DFT results

compound  symmetry  system  method  remark  temperature of full disorder by a learned potential's cluster expansion [K]
Mg3Ta3W2Au4  #123  pair: Ta W  PET-MAD, in a cluster expansion on structures that the potential relaxed and DFT didn't  or higher  4000